r²SCAN+rVV10 gives melt-quenched amorphous 74.2ZrO$_2$–12.4Al$_2$O$_3$–13.5TiO$_2$ (mol%) (remark: a learned potential made the glass) a Cahill-Pohl minimum thermal conductivity at 300 K of 1.2 W/(m K), a Cahill-Pohl minimum thermal conductivity at high temperature of 1.4 W/(m K), a longitudinal speed of sound of 6.31 km/s and a transverse speed of sound of 3.35 km/s.
r²SCAN+rVV10 gives melt-quenched amorphous 40WO$_3$–36PbO–24TeO$_2$ (mol%) (remark: a learned potential made the glass) a harmonic heat capacity (100 K) of 0.150 J/(g K), a harmonic heat capacity (150 K) of 0.198 J/(g K), a harmonic heat capacity (200 K) of 0.232 J/(g K), a harmonic heat capacity (250 K) of 0.258 J/(g K), a harmonic heat capacity (300 K) of 0.277 J/(g K) and a harmonic heat capacity (400 K) of 0.304 J/(g K).
r²SCAN+rVV10 gives amorphous Ge24Te76 (remark: a learned potential made the glass; its conductivities tend to be high) a Cahill-Pohl minimum thermal conductivity at 300 K of 0.22 W/(m K), a Cahill-Pohl minimum thermal conductivity at high temperature of 0.23 W/(m K), a longitudinal speed of sound of 2.13 km/s and a transverse speed of sound of 1.15 km/s.
r²SCAN+rVV10 gives melt-quenched amorphous 36.1Al$_2$O$_3$–63.9ZrO$_2$ (mol%) (remark: a learned potential made the glass) a harmonic heat capacity (100 K) of 0.183 J/(g K), a harmonic heat capacity (150 K) of 0.310 J/(g K), a harmonic heat capacity (200 K) of 0.417 J/(g K), a harmonic heat capacity (250 K) of 0.500 J/(g K), a harmonic heat capacity (300 K) of 0.564 J/(g K) and a harmonic heat capacity (400 K) of 0.647 J/(g K).
r²SCAN with HSE06's shift predicts that melt-quenched amorphous 53.2Al$_2$O$_3$–27Na$_2$O–19.8TiO$_2$ (mol%) (remark: a learned potential made the glass) has a calculated Tauc gap of 4.630 eV and a refractive index at 633 nm of 1.661.
r²SCAN+rVV10 gives melt-quenched amorphous 94.7SiO$_2$–5.3Y$_2$O$_3$ (mol%) (remark: a learned potential made the glass; the cells have voids) a mean Born charge (O) of -1.67 e, a mean Born charge (Si) of 3.22 e and a mean Born charge (Y) of 3.44 e.
HSE06 gives a missing oxygen atom (v$_{O}$) in melt-quenched amorphous Zr$_{33.33}$O$_{66.67}$ (remark: this method missed its lab check; a learned potential made the glass; only 2 of 12 sites gave a value) a standard deviation over sites of the vertical level above valence band (charge 0 to -1) of 0.03 eV and a standard deviation over sites of the vertical level above valence band (charge -1 to -2) of 0.11 eV.
r²SCAN+rVV10 predicts that melt-quenched amorphous 59.6SiO$_2$–34MgO–6.4Al$_2$O$_3$ (mol%) (remark: a learned potential made the glass) has a harmonic heat capacity (100 K) of 0.271 J/(g K), a harmonic heat capacity (150 K) of 0.439 J/(g K), a harmonic heat capacity (200 K) of 0.579 J/(g K), a harmonic heat capacity (250 K) of 0.693 J/(g K), a harmonic heat capacity (300 K) of 0.786 J/(g K) and a harmonic heat capacity (400 K) of 0.920 J/(g K).
r2SCAN gives P on O's site in amorphous Ta2O5 (mean over sites, Fermi level at the valence band's top, against black P and O2 molecules) (remark: the same calculation in HSE06 failed its lab check; a learned potential made the glass) a formation energy (charge +1) of 3.41 eV, a formation energy (charge 0) of 6.24 eV and a formation energy (charge -1) of 8.72 eV.
r²SCAN+rVV10 predicts that amorphous Si75La25 oxide (remark: a learned potential made the glass) has a density of 3.47 g/cm³.
r²SCAN+D3 predicts that melt-quenched amorphous Ga$_{15}$Ge$_8$S$_{77}$ (remark: a learned potential made the glass) has a formation energy of -0.251 eV/atom.
r²SCAN+rVV10 predicts that melt-quenched amorphous Ge$_8$S$_{83}$Se$_9$ (remark: a learned potential made the glass; this method failed its lab check; its conductivities tend to be low) has a Allen-Feldman thermal conductivity (600 K) of 0.151 W/(m K).
HSE06 predicts that lanthanum replacing aluminum (La$_{Al}$) in melt-quenched amorphous Al$_{42.86}$O$_{42.86}$N$_{14.29}$ (mean over sites) (remark: this method failed its lab check in oxides; a learned potential made the glass; often metastable; the carrier often lies away from the defect) has a transition level above valence band (0/-1) of 4.60 eV and a transition level below conduction band (0/-1) of -0.03 eV.
r2SCAN gives amorphous Si56N25C19 at 2.555 g/cm³ (remark: a learned potential made the glass) a static dielectric constant of 12.580.
r²SCAN+rVV10 gives melt-quenched amorphous 67.5SiO$_2$–20.5B$_2$O$_3$–11.9Al$_2$O$_3$ (mol%) (remark: a learned potential made the glass; this method failed its lab check; its conductivities tend to be low) a Allen-Feldman thermal conductivity at 300 K of 0.764 W/(m K) and a thermal diffusivity at 300 K of 0.454 mm²/s.
r²SCAN+rVV10 predicts that amorphous Ga39Sn32In29 oxide (remark: a learned potential made the glass) has a harmonic heat capacity (100 K) of 0.170 J/(g K), a harmonic heat capacity (150 K) of 0.253 J/(g K), a harmonic heat capacity (200 K) of 0.318 J/(g K), a harmonic heat capacity (250 K) of 0.367 J/(g K), a harmonic heat capacity (300 K) of 0.403 J/(g K) and a harmonic heat capacity (400 K) of 0.448 J/(g K).